Simulation summary

Calculations on a top Si atom (originally bonded to 4 O) carrying 2 CF3COO (the surface has 2 H on its O atoms) on amorphous SiO2 containing 1.4 free OH per nm² (1.45 nm² surface cell) with r2SCAN+rVV10 (remark: a state may be metastable; another Si also takes a fifth neighbour, which the equation doesn't show; one patch of a glass that a learned potential made; the site is in a strained three-membered ring; the surface is metastable, as it has a lower form) yield an outward atomic displacement of Si of 1.73 Å and a number of bonds still linking the Si atom to the surface of 1.